InAlGaN2Sb (Cm), 1 + 1 superlattice by revTPSS -> mean density of states in a window of roughly ±0.4 eV centred on E$_{F}$ 0.179 states/eV per atom
rhombohedral ordered Na$_{0.5}$Li$_{0.5}$Ta$_{0.5}$Nb$_{0.5}$O$_{3}$ (R3), 1 + 1 superlattice by GGA-PBE -> electron effective mass 1.40 mₑ
Cu2Sb-type MnAlGe (P4/nmm) by GGA-PBEsol -> net magnetic moment μ 0.59 Bohr magnetons per atom [measured: saturation moment per atom = 0.567 μB (Cu2Sb type)]
tetragonal Fe$_{4}$PdPtNi$_{2}$ (P4/mmm), 1 + 1 superlattice by WC -> net magnetic moment μ 1.61 Bohr magnetons per atom
orthorhombic ordered Si$_{0.5}$Ge$_{0.5}$ (Pmma), 2 + 2 superlattice by GFN1-xTB (tight binding) -> calculated electronic band gap 0.00 eV [measured: Si0.5Ge0.5 (alloy, amorphous): optical gap = 1.45 eV (film, hydrogenated a-Si,Ge:H, about 50 at.% Ge, glow discharge, Tauc plot)]
trigonal In$_{2}$Al$_{4}$As$_{4}$BiP (P3m1), 2 + 2 superlattice by r2SCAN meta-GGA -> V/N 25.5 Å³ per atom
MoTe$_{2}$, 2D sheet, two layers, parallel, Te over Te by HSE06@PBE (remark: doubtful: the step to a band edge, which was taken from another method's bands, may not hold here) -> electron affinity χ 3.49 eV
orthorhombic Sc$_{4}$AlInN$_{6}$ (Pmmm), 1 + 1 superlattice by DFT-LDA (remark: doubtful) -> hole conductivity effective mass (directional harmonic mean) 0.436 mₑ